Calculated properties

[rev-vdW-DF2] Al(CH3)2F* → Al(CH3)F* + CH3* on Al-terminated γ-TiAl(110): d(Al–C) at the transition state for the bond being cleaved = 2.62 Å, abs(ν_imag) at the TS, rigid slab = 70 cm⁻¹, net adsorbate charge at the transition state from Bader analysis = -1.22 e, ZPE correction to E_a,fwd = 0.00 eV
[r2SCAN+rVV10] SiO2 (amorphous, surface OH: 4.1 nm⁻²), band of the Si-O stretch of OH bonded to Si (mixed with the motion of the slab's own bonds; 2 modes per cell) at the reacting site after the step O-H* + O-SiMe2(NMe2)* → (O)2SiMe2* + HNMe2 (earlier: SiMe2(NMe2)2 binds at O-H and loses NMe2 as HNMe2), 1.5 nm² cell (remark: such values missed their lab check in r2SCAN+rVV10; one small patch, and a learned potential made the glass; the product may have lower forms): harmonic freq. (intensity-weighted avg.) = 981 cm⁻¹, harmonic frequency with H replaced by D = 986 cm⁻¹
[r2SCAN meta-GGA] non-crystalline Ga-Zn oxide of metal composition Ga:Zn = 1:1, Zn atom (bonded to 4 O and 1 H; to 4 O without the defect; 1.88 Å from the defect) at interstitial H (charge -1; as H on metal; nearest metals Zn at 1.7 Å, Zn at 1.9 Å, Zn at 2.3 Å, Zn at 2.8 Å and Zn at 3.0 Å) (remark: not checked against measurements; a learned potential made the glass; usually not the lowest form at this charge; includes a lasting rearrangement of the glass; without the cell's charged background, about 0.2 eV higher per unit of positive charge; with the core hole its sign may differ): initial-state Zn 1s core-level binding energy shift relative to the Zn average in the defect-free film = 0.24 eV, Zn 1s BE shift (initial state only, same atom, defective minus pristine) = -0.07 eV
[r2SCAN on a learned potential's geometries] an extra H atom in amorphous Pd80Si20, mean over cells (remark: a learned potential made the glass): mean hop length along the easiest endless path = 1.5 Å
[CCSD(T)//ωB97X-D3(BJ)] gaseous Mo(O2CH), name: (formato)molybdenum (remark: not checked against measurements; a ground state's spin is unsure): adiabatic electron affinity (AEA) = 1.08 eV, E(neutral) − E(anion) at the anion's equilibrium geometry = 1.61 eV
[HSE06 ΔSCF on r2SCAN+rVV10 geometries] hydroxylated wurtzite ZnO(0001), with 5.6 bridging OH per nm², Si atom (in C3H9Si; bonded to 3 C, and to O of the surface) of reacted SiMe3Cl (split into C3H9Si (on O) and Cl (on Zn)), coverage 0.92 per nm² (remark: its lab check passed, but had no case like this; the slab has an unscreened polarization field; the slab's own field lowers the top's lines by roughly 0.2 eV against the substrate's; other products may be lower): Si 2p3/2 core-level binding energy (CLBE, from the surface's pre-adsorption vacuum level, aligned to one measured peak) = 103.53 eV
[transition-state theory on HSE06-D3(BJ)//r2SCAN+rVV10] amorphous Al2O3 with 7.2 OH per 100 Å² of surface, WF6 adsorbed on a full inhibitor layer of aniline (bound by aniline + OH* → C6H6N* + H2O; 4.5 per nm²), less one molecule per cell,, 1.11 nm² cell (remark: not checked against measurements; one patch of a glass that a learned potential made; the slab has a lower form; with estimated vibrations): activation energy for molecular desorption from the Arrhenius equation at 400 °C = 0.63 eV, log10 of the molecular desorption rate constant in s⁻¹ at 250 °C = 11.7, log10 of the molecular desorption rate constant in s⁻¹ at 400 °C = 13.0
[LAK on r2SCAN geometries] non-crystalline In-Zn oxide of metal composition In:Zn = 5:1, O atom (bonded to 4 In; 3.02 Å from the defect) at an O vacancy (charge +2; the missing O was bonded to 4 In and 1 Zn; nearest metals Zn at 2.2 Å, In at 2.5 Å, In at 2.6 Å, In at 2.7 Å and In at 2.8 Å) (remark: such values missed their lab check; a learned potential made the glass): C_Q (e²qQ/h) of ¹⁷O = -1.91 MHz